DFT results

| Compound | Symmetry | Functional | Result |
|---|---|---|---|
| Mg$_{4}$SnBi | #15 | r2SCAN meta-GGA | unscreened Drude plasma energy 4.13 eV; unscreened plasma energy (minimum over polarisation directions) 3.77 eV; lowest plasmon energy 12.37 eV; total solar absorptance of an opaque surface 46 %; luminous transmittance of a 10 nm thick film 13 %; hyperbolic spectral bandwidth Δ(ħω) 0.00 eV |
| La$_{4}$Mg$_{3}$Co | #123 | r2SCAN meta-GGA | unscreened Drude plasma energy 3.00 eV; unscreened plasma energy (minimum over polarisation directions) 2.28 eV; lowest plasmon energy 10.82 eV; −ε$_{1}$/ε$_{2}$ at 633 nm 0.22; total solar absorptance of an opaque surface 40 %; luminous transmittance of a 10 nm thick film 25 % |
| Ti$_{2}$NiSb | #11 | r2SCAN meta-GGA | unscreened Drude plasma energy 2.51 eV; unscreened plasma energy (minimum over polarisation directions) 1.97 eV; lowest plasmon energy 16.73 eV; total solar absorptance of an opaque surface 47 %; luminous transmittance of a 10 nm thick film 23 %; hyperbolic spectral bandwidth Δ(ħω) 0.00 eV |
| SrCu$_{4}$Sn$_{2}$ | #140 | r2SCAN meta-GGA | unscreened Drude plasma energy 4.80 eV; unscreened plasma energy (minimum over polarisation directions) 4.71 eV; lowest plasmon energy 13.10 eV; total solar absorptance of an opaque surface 44 %; luminous transmittance of a 10 nm thick film 25 %; hyperbolic spectral bandwidth Δ(ħω) 0.00 eV |
| Ba$_{2}$AgAu$_{6}$Si | #166 | r2SCAN meta-GGA | unscreened Drude plasma energy 4.23 eV; unscreened plasma energy (minimum over polarisation directions) 2.86 eV; −ε$_{1}$/ε$_{2}$ at 633 nm 0.33; total solar absorptance of an opaque surface 40 %; luminous transmittance of a 10 nm thick film 35 %; hyperbolic spectral bandwidth Δ(ħω) 0.00 eV |
| Zr$_{5}$Pb$_{3}$P | #193 | r2SCAN meta-GGA | unscreened Drude plasma energy 2.54 eV; unscreened plasma energy (minimum over polarisation directions) 2.20 eV; lowest plasmon energy 16.54 eV; total solar absorptance of an opaque surface 48 %; luminous transmittance of a 10 nm thick film 23 %; hyperbolic spectral bandwidth Δ(ħω) 0.00 eV |
| Mg$_{2}$PdSi$_{2}$ | #127 | r2SCAN meta-GGA | unscreened Drude plasma energy 4.42 eV; unscreened plasma energy (minimum over polarisation directions) 3.82 eV; lowest plasmon energy 15.62 eV; total solar absorptance of an opaque surface 48 %; luminous transmittance of a 10 nm thick film 16 %; hyperbolic spectral bandwidth Δ(ħω) 0.39 eV |
| LaIrSn5 | P4/mmm | r2SCAN meta-GGA | unscreened Drude plasma energy 3.98 eV; unscreened plasma energy (minimum over polarisation directions) 3.77 eV; lowest plasmon energy 14.31 eV; total solar absorptance of an opaque surface 36 %; luminous transmittance of a 10 nm thick film 14 %; hyperbolic spectral bandwidth Δ(ħω) 0.00 eV |
| TaFe9Al2 | P4/mmm | r2SCAN meta-GGA | unscreened Drude plasma energy 2.96 eV; unscreened plasma energy (minimum over polarisation directions) 2.41 eV; lowest plasmon energy 19.48 eV; −ε$_{1}$/ε$_{2}$ at 633 nm 0.09; total solar absorptance of an opaque surface 38 %; luminous transmittance of a 10 nm thick film 17 % |
| NiPt | #166 | r2SCAN meta-GGA | unscreened Drude plasma energy 7.06 eV; unscreened plasma energy (minimum over polarisation directions) 4.93 eV; −ε$_{1}$/ε$_{2}$ at 633 nm 0.72; total solar absorptance of an opaque surface 27 %; luminous transmittance of a 10 nm thick film 19 %; hyperbolic spectral bandwidth Δ(ħω) 0.00 eV |
| Sc$_{4}$RuTe | #11 | r2SCAN meta-GGA | unscreened Drude plasma energy 1.64 eV; unscreened plasma energy (minimum over polarisation directions) 1.39 eV; lowest plasmon energy 14.81 eV; total solar absorptance of an opaque surface 49 %; luminous transmittance of a 10 nm thick film 31 %; hyperbolic spectral bandwidth Δ(ħω) 0.00 eV |
| FeCoPt2 | P4/mmm | r2SCAN meta-GGA | unscreened Drude plasma energy 6.38 eV; −ε$_{1}$/ε$_{2}$ at 633 nm 0.04; total solar absorptance of an opaque surface 37 %; luminous transmittance of a 10 nm thick film 14 %; hyperbolic spectral bandwidth Δ(ħω) 0.00 eV; average interband dielectric loss factor ε″ over the 800–2500 nm band 21 |
| Zr$_{4}$GaC$_{2}$Sb | #187 | r2SCAN meta-GGA | unscreened Drude plasma energy 4.09 eV; unscreened plasma energy (minimum over polarisation directions) 2.39 eV; lowest plasmon energy 18.23 eV; −ε$_{1}$/ε$_{2}$ at 633 nm 0.19; total solar absorptance of an opaque surface 43 %; luminous transmittance of a 10 nm thick film 32 % |
| Ba$_{2}$AlSn$_{2}$ | #12 | r2SCAN meta-GGA | unscreened Drude plasma energy 2.31 eV; unscreened plasma energy (minimum over polarisation directions) 1.04 eV; lowest plasmon energy 10.34 eV; total solar absorptance of an opaque surface 56 %; luminous transmittance of a 10 nm thick film 29 %; hyperbolic spectral bandwidth Δ(ħω) 0.43 eV |
| Gd2CI | P63/mmc | r2SCAN meta-GGA | unscreened Drude plasma energy 2.20 eV; unscreened plasma energy (minimum over polarisation directions) 1.30 eV; lowest plasmon energy 15.28 eV; total solar absorptance of an opaque surface 67 %; luminous transmittance of a 10 nm thick film 60 %; hyperbolic spectral bandwidth Δ(ħω) 0.00 eV |
| Hf$_{3}$Ru$_{4}$P$_{4}$ | #71 | r2SCAN meta-GGA | unscreened Drude plasma energy 3.38 eV; unscreened plasma energy (minimum over polarisation directions) 2.29 eV; lowest plasmon energy 21.92 eV; total solar absorptance of an opaque surface 48 %; luminous transmittance of a 10 nm thick film 24 %; hyperbolic spectral bandwidth Δ(ħω) 0.00 eV |